DFT results

r²SCAN gives MnNb2N3 in P63/mmc a max. atomic moment of 3.40 μ_B, a magnetisation μ_0M of 0.00 T, a spin polarization ratio at the Fermi energy (absolute value) of 0.00 % and a lowest energy among non-FM spin configurations, referenced to FM of -74 meV per magnetic atom.
r2SCAN+U gives LiMn3O4 in Cmmm a heat of formation of -2.04 eV atom⁻¹.
HSE06 predicts that Ba3YInSb4 in Pnnm has a calculated minimum direct energy gap of 0.82 eV and a D_calc of 5.33 g/cc.
HSEsol gives Rb2PuCl6 in Fm-3m a heat of formation of -2.12 eV atom⁻¹.
r2SCAN+rVV10 gives the (100) face of Zr3Co2Pd2In2Sb in I-4m2 a work function φ of 4.22 eV.
r²SCAN gives SrGeO2 in Cmcm a V/N of 21.3 Å³ per atom.
spin-polarised G₀W₀@HSE06 (with r2SCAN+U's spin-orbit coupling added) predicts that Cu2Ge3O8 in C2/m has a CBM spin splitting (G0W0+SOC, HSE06 starting point) of 0.00 eV, an E_g (HSE06+G0W0+SOC) of 4.80 eV and a HSE06+G0W0+SOC energy of the lowest empty d level relative to the conduction band minimum of 0.00 eV.
r²SCAN gives Hf5Fe2Cu in P4mm a total magnetic moment per atom of 0.01 Bohr magnetons per atom.
HSE06 predicts that Cs2ErInBr6 in P21/c (remark: 4f levels left out) has a calculated minimum direct energy gap of 3.84 eV and a calculated band gap in the presence of spin-orbit coupling of 3.70 eV.
r2SCAN+U predicts that Cu2NiV2O8 in C2/m has a max. atomic moment of 1.69 μ_B, a magnetisation μ_0M of 0.00 T and a lowest energy among non-FM spin configurations, referenced to FM of -7 meV per magnetic atom.
r²SCAN gives ordered Sn0.25Ge0.5Si0.25 in R-3m a heat of formation of 0.08 eV atom⁻¹.
r²SCAN predicts that MgPtMoO6 in Pna21 has a D_calc of 6.87 g/cc, a formation energy with respect to competing phases of 147 meV atom⁻¹ and an energy of cohesion of 5.06 eV atom⁻¹.